Computed values

Calculations on SiHI₃(ads) → SiI₃(ads) + H(ads) on Si-terminated CoSi₂(111) with rev-vdW-DF2 (remark: this method missed its lab check; the saddle is mainly another motion than the bond's breaking) yield a forward activation barrier from the adsorbed reactant of 0.29 eV and an energy of the activated complex relative to the reactant in the gas phase of -0.38 eV.
Calculations on H interstitial defect in amorphous InGaZnO₄, cooling rate = 3 K/ps (168-atom sample no. 1) with r2SCAN + transition-state theory (remark: a learned potential made the glass; not checked against measurements) yield a ratio of proton to deuteron diffusion coefficients at 100 °C of 2.2, a ratio of proton to deuteron diffusion coefficients at 200 °C of 1.9, a ratio of proton to deuteron diffusion coefficients at 300 °C of 1.7 and a ratio of proton to deuteron diffusion coefficients at 400 °C of 1.6.
Calculations on B trapped at a vacancy of Ti in TiSi2 (space group Fddd) (B next to 4 Si and 2 Ti) with r2SCAN meta-GGA (remark: rough, from a coarse k-mesh) yield a V_rel of 2.4 Å3.
With rev-vdW-DF2, we obtain for an OH overlayer on the Si-terminated (011) face of IrSi (b < a < c axis setting) (1.57 nm² cell) (remark: not checked against measurements; the surface itself rearranges) an integral formation energy per adsorbate at 10.2 nm⁻², H₂O(g)/H₂(g) references of -0.72 eV.
With scalar-relativistic r2SCAN, we obtain for the isolated neutral Al–Ar diatomic system (lowest electronic state found, relative to the separate atoms) (remark: not checked against measurements) an interaction energy at a separation of 1.5 Å of 10.96 eV, an interaction energy at a separation of 1.6 Å of 7.523 eV, an interaction energy at a separation of 1.8 Å of 3.687 eV, an interaction energy at a separation of 2 Å of 1.905 eV, an interaction energy at a separation of 2.2 Å of 1.023 eV and an interaction energy at a separation of 2.4 Å of 0.559 eV.
With ωB97M-V/SMD//B3LYP-D4 with no outer waters, we obtain for [Ti(OH)₃(H₂O)₃] in aqueous solution (octahedral, doublet) a smallest Wiberg bond order among the Ti–OH bonds of 0.66, a highest Wiberg bond index (WBI) between Ti and a hydroxide ligand of 0.72, a lowest Ti–O(H2O) WBI of 0.18 and a max. WBI(Ti–OH2) of 0.29.
With r2SCAN meta-GGA, we obtain for an O atom (bonded to 3 In and 1 Ga; 3.78 Å from the defect) at an O vacancy (charge 0; the missing O was bonded to 3 In and 1 Zn; nearest metals In at 1.7 Å, In at 2.1 Å, Zn at 2.4 Å, In at 2.7 Å and Zn at 3.1 Å) in amorphous 4:2:3 indium-gallium-zinc oxide (remark: such values missed their lab check; a learned potential made the glass; it may ionize in a larger cell) a ¹⁷O quadrupolar coupling constant C_Q of 3.06 MHz and an EFG asymmetry parameter η of 0.60.
With r2SCAN meta-GGA, we obtain for a titanium self-interstitial (Tiᵢ) in titanium trialuminide (Al₃Ti) (space group I4/mmm) (Ti-Al dumbbell on Al's site, oriented about ⟨001⟩, D022 structure) an Ω_rel (supercell size: 108 sites) of 27.6 Å3.